PtInSn (P4/mmm) by r2SCAN (remark: doubtful: it includes the strain energy of another functional's geometry) -> energy of formation -0.55 eV/atom
WMoO6 (P4/n), -1.5% [100] uniaxial strain by vdW-DF-cx (remark: doubtful: the result may have an error that comes from the set-up or the analysis) -> mean electron mass 0.25 m_e
fluorite-type BaBr2 by GW (G0W0 from PBE) -> calculated band gap 6.61 eV
Pt2MnGa (Fm-3m), fixed Co2MnGa cell by PBEsol -> largest spin moment on one atom 3.137 μB
LiBaP (P-62m) by PBE -> energy of formation -0.88 eV/atom
NaNbWO6 (R3) by PBEsol -> calculated band gap 2.20 eV
SnBi2Te4 (I-4m2) by PBE -> volume 36.0 Å³/atom
Cu2NiAl (F-43m) by r2SCAN -> energy of formation -0.27 eV/atom